Computed values

monoclinic HfO2, nickel atom occupying a hafnium lattice site (Ni_Hf), charge -1, spin 1/2, about C1 symmetry, nucleus: O with 1 Ni at 2.02 Å and 3 Hf at 2.16 to 2.26 Å, 2.02 Å from the atom with the most spin / DD-PBE0 on HSE06 geometries (remark: the ground state is unsure) / isotropic ¹⁷O HFCC -2.60 MHz / oxygen-17 anisotropic hyperfine constant b, defined by A∥ = a + 2b 4.95 MHz / CQ(¹⁷O) -3.87 MHz / site spin magnetisation (Voronoi-cell integration) -0.034 electrons
α-quartz SiO2 [P3_221, No. 154], magnesium atom occupying a silicon lattice site paired with a missing oxygen atom (Mg_Si–V_O), charge +1, spin 1/2, about C1 symmetry, nucleus: O with 1 Si at 1.57 Å and 1 Mg at 1.80 Å, 3.14 Å from the atom with the most spin / HSE06 (remark: HSE06, which gave the structure, may spread the hole too far) / isotropic ¹⁷O HFCC -1.30 MHz / oxygen-17 anisotropic hyperfine constant b, defined by A∥ = a + 2b -4.45 MHz / CQ(¹⁷O) -2.87 MHz / EFG asymmetry parameter η 0.33 / site spin magnetisation (Voronoi-cell integration) 0.025 electrons / atomic p spin population ρp (PAW sphere) 0.022 electrons
alpha-Al2O3 [R-3c], interstitial Al, charge +2, spin 1/2, about C3 symmetry, nucleus: O with 4 Al at 1.83 to 2.01 Å, 2.29 Å from the atom with the most spin, mean of 3 alike / PBEsol on HSE06 geometries (remark: this charge is never the stable one) / isotropic ¹⁷O HFCC -176 MHz / oxygen-17 anisotropic hyperfine constant b, defined by A∥ = a + 2b -15.5 MHz / CQ(¹⁷O) -1.18 MHz / site spin magnetisation (Voronoi-cell integration) 0.116 electrons
quartz-type GeO2, missing germanium atom (V_Ge), charge -3, spin 1/2, about C1 symmetry, nucleus: O with 2 Ge at 1.73 to 1.89 Å, part of the defect, 3.89 Å from the atom with the most spin / DD-PBE0 on HSE06 geometries (remark: this charge is never the stable one) / isotropic ¹⁷O HFCC 0.04 MHz / oxygen-17 anisotropic hyperfine constant b, defined by A∥ = a + 2b -0.16 MHz / CQ(¹⁷O) -6.20 MHz / site spin magnetisation (Voronoi-cell integration) 0.000 electrons
InGaZnO4 [P2/m, No. 10], lithium atom occupying a zinc lattice site paired with a nitrogen atom occupying an oxygen lattice site (Li_Zn–N_O), Ga and Zn ordered in rows, charge +1, spin 1/2, on the O site with 2 Ga and 2 Zn at a mean 2.03 Å, about C1 symmetry, nucleus: O with 1 N at 1.35 Å and 1 In at 2.16 Å, 1.35 Å from the atom with the most spin / DD-PBE0 on HSE06 geometries (remark: this charge is never the stable one) / isotropic ¹⁷O HFCC -35.1 MHz / oxygen-17 anisotropic hyperfine constant b, defined by A∥ = a + 2b -63.3 MHz / CQ(¹⁷O) -11.1 MHz / site spin magnetisation (Voronoi-cell integration) 0.361 electrons
bixbyite In2O3, missing indium atom (V_In), charge +1, spin 1, on the In site with 6 O at a mean 2.19 Å, about C1 symmetry, nucleus: O with 1 O at 1.31 Å and 1 In at 2.47 Å, 3.66 Å from the atom with the most spin, mean of 2 alike / r2SCAN on HSE06 geometries (remark: a lower, rearranged state exists; the state is in doubt; in a test radical the isotropic part was over 25% off the all-electron value) / isotropic ¹⁷O HFCC -35.0 MHz / oxygen-17 anisotropic hyperfine constant b, defined by A∥ = a + 2b -40.9 MHz